Within r²SCAN+rVV10, ZrSiS [P4/nmm] (wavelength: 633, thickness: 10) is found to have a lowest of the three principal plasma energies of 1.09 eV, a middle principal plasma frequency normalised by the highest of 1, a 633 nm reflectivity of 44 %, a −Re(ε)/Im(ε) at a wavelength of 633 nm of 0.00, a L* of 73 and a CIELAB a* of -1.